Simulation summary

| Formula | Space group | System | Method | Remark | Result |
|---|---|---|---|---|---|
| fourth transition state in the aqueous cleavage of the Si-N bond of Si(OSiH3)2(NH2)-NHSiH3 (a cluster model of silicon oxynitride) by water (helped by H3PO4) | - | 3 further explicit waters, etchant at 1 mol/L, associative path; at this point: 2 H transfers | ωB97M-V/SMD//B3LYP-D4 | - | Si-N Wiberg bond order (bond to the leaving group) 0.44; intrinsic atomic orbital charge on the central Si 1.78 e; intrinsic atomic orbital charge on the leaving N -0.91 e |
| bare Ru(0001) | - | full inhibitor layer of hexamethyldisilazane (bound by SiMe3(NHSiMe3) → Si2C6H18N* + ½ H2), 1.57 nm² cell, 1.9 molecules per nm² | r2SCAN+rVV10 | - | work function 3.65 eV |
| nickel monosilicide | Pnma, #62 | (001) slab, MnP-type structure, axes b < a < c, 16.7 Å slab, cut between atomic planes 0.93 Å apart, with Si outermost on both sides, reconstructed in a cell of 5.11 × 6.69 Å, for the outermost Si atom | DFT-r2SCAN | - | Bader charge 0.44 e; shortest Si-Ni distance 2.249 Å |
| polar orthorhombic (Pca21) HfO2 with La on 12.5% of the cation sites, Ti on 6.25% of the cation sites and compensating vacancies on 3.12% of the O sites | - | stress-free, one quasi-random Hf26La4Ti2O62 cell, uniform polarization reversal with the polar and spacer layers swapping roles | r2SCAN+rVV10 | this method missed its lab check; the polar phase is strongly distorted; probably an upper bound; real films switch at far lower fields | intrinsic coercive field from the path's steepest slope (forward) 9.5 MV/cm; intrinsic coercive field from the path's steepest slope (backward) 2.6 MV/cm |
| NiCl₂ adsorbed on δ-Ni₂Si(100) (b < a < c setting) with Ni termination | - | - | rev-vdW-DF2 | this method missed its lab check on binding energies | harmonic free energy of adsorption at 10 Pa (200 °C) -2.58 eV; harmonic free energy of adsorption at 10 Pa (300 °C) -2.31 eV; harmonic free energy of adsorption at 10 Pa (400 °C) -2.05 eV |
| otherwise bare Al₀.₅Ga₀.₅As(110) | - | reaction H* + H* → H2(g) (recombinative desorption) at two bonded surface atoms (Ga-H and As-H), 1.36 nm² slab cell | RPBE//r2SCAN+rVV10 | r2SCAN+rVV10 missed its lab check on barriers; a higher saddle may lie on the way; one random arrangement of the alloy | activation barrier 1.27 eV; reverse barrier (from the adsorbed products) 1.38 eV |
| inward diffusion of H at the Ir(111) surface | - | 1.7 H atoms/nm², from its most stable site on the surface to that up to 2.15 Å deep, no tunneling | RPBE + harmonic transition-state theory on rescaled rev-vdW-DF2 geometries and vibrations | - | log10 of the rate constant in s⁻¹ (200 °C) -4.5; log10 of the rate constant in s⁻¹ (300 °C) -1.5; log10 of the rate constant in s⁻¹ (400 °C) 0.6 |
| a-SiO₂ with a surface OH coverage of 4.1 per nm² | - | reaction acetone → C3H6O* (in which the surface's O-Si bond parts), supercell area 1.45 nm², p_gas = 10 Pa | transition-state theory on optB88-vdW//r2SCAN+rVV10 | r2SCAN+rVV10 missed its lab check on sticking probabilities; one patch of a glass that a learned potential made; the slab has a lower form; with estimated vibrations | Arrhenius activation energy of the reaction from the adsorbed state (250 °C) 2.07 eV; log10 of the rate constant of the reaction from the adsorbed state in s⁻¹ (250 °C) -8.7; log10 of the reverse rate constant in s⁻¹ (250 °C) -6.5; log10 of the reaction probability per collision (250 °C) -14.7 |
| bare cubic TaN(100), distorted | - | C atom (bonded to 3 H and C; one of 2 alike) of intact adsorbed iPrOH, coverage 0.65 per nm² | r2SCAN on r2SCAN+rVV10 geometries | the thin slab distorts; the surface is metastable, as it has a lower form; the hole is probably overscreened in this small cell | Bader charge of C (with the core hole, counting its charge) -1.14 e; adsorbate's gain of Bader electrons with the core hole (which overstates the charge transfer) 0.46 |
| the reaction CNH* → NH* + C* on Si-terminated Mo5Si3(110) | - | - | harmonic transition-state theory on rev-vdW-DF2 | this method missed its lab check on barriers | log10 of the forward rate constant in s⁻¹ (200 °C) -1.4; log10 of the forward rate constant in s⁻¹ (300 °C) 1.0; log10 of the forward rate constant in s⁻¹ (400 °C) 2.7; log10 of the backward rate constant in s⁻¹ (300 °C, per site at unit coverages) -3.3 |
| Ta-doped monoclinic ZrO₂ (P21/c) with 12.5% of cation sites doped and charge-compensating cation vacancies on 3.12% of cation sites | - | zero stress, one Zr₂₇Ta₄O₆₄ special quasirandom structure (SQS) | HSE06 on r2SCAN+rVV10 geometries | not checked against measurements | energy relative to the polar Pca21 phase -63.7 meV per formula unit |
| MgO | Fm-3m | Co on Mg's site, with the pure elements as reservoirs | r2SCAN with HSE06 band edges | not checked against measurements | formation energy with Fermi level in mid gap 3.74 eV; most stable charge with Fermi level in mid gap 0.00 e |